DFT results

Q: What does HSE06 give for Tl$_5$RbS$_3$ (Cm)?
A: The calculated min. direct gap is 1.77 eV.

Task: estimate the HSE06 result for AlYF$_6$ (Fm$\bar{3}$m).
Answer: calculated min. direct gap 9.56 eV

Task: estimate the r2SCAN result for Rb2Fe3O2(BO3)2 (C2).
Answer: calculated min. direct gap 0.31 eV

Task: estimate the r2SCAN result for NbTaLi$_6$O$_8$ (P2).
Answer: calculated min. direct gap 4.65 eV

Q: What does HSE06 give for AuTlSe (Pmma)?
A: The calculated min. direct gap is 0.96 eV.

Task: estimate the r2SCAN+U result for manganese(III) phosphate (MnPO$_4$) (I$\bar{4}$).
Answer: calculated min. direct gap 2.44 eV

Q: What does PBE give for MnBaCl$_6$ (R$\bar{3}$)?
A: The calculated min. direct gap is 1.51 eV.

Q: What does HSE06 give for YAgS$_2$ (I4$_1$md)?
A: The calculated min. direct gap is 3.15 eV.

Q: What does HSE06 give for NaBr$_2$ (C2/m)?
A: The calculated min. direct gap is 2.99 eV.

Q: What does PBE give for Rb2NaRhCl6 (Fm-3m)?
A: The calculated min. direct gap is 1.27 eV.

Q: What does HSE06 give for Mg$_2$CeC$_2$ (P$\bar{3}$m1)?
A: The calculated min. direct gap is 1.90 eV.

Q: What does r2SCAN+U give for FeNi$_2$LiO$_4$ (I$\bar{4}$m2)?
A: The calculated min. direct gap is 2.20 eV.

Q: What does r2SCAN give for K2Ag4O3 (Imma)?
A: The calculated min. direct gap is 1.40 eV.

Task: estimate the r2SCAN+U result for Pt$_2$Ni$_3$O$_8$ (C2/m).
Answer: calculated min. direct gap 0.90 eV

Q: What does HSE06 give for SrHgF3 (P-3m1)?
A: The calculated min. direct gap is 4.16 eV.

Task: estimate the HSEsol result for MgZnBe4N4 (R3m).
Answer: calculated min. direct gap 3.96 eV, mass density 3.90 g/cm^3 and ΔE vs. competing phases 44 meV/atom